formula & case & functional & remark & quadrupole coupling eQVzz/h of ⁶⁷Zn [MHz] & net spin on the atom (in its Voronoi cell) [electrons] \\
\hline
wurtzite ZnO & complex of sulfur substituting for oxygen and sulfur substituting for oxygen, charge +1, spin 1/2, about Cs symmetry, nucleus: Zn with 3 O at 1.93 to 1.94 Å and 1 S at 2.34 Å, 2.34 Å from the atom with the most spin, mean of 2 alike & PBEsol on HSE06 geometries & this charge is never the stable one & 24.8 & 0.037 \\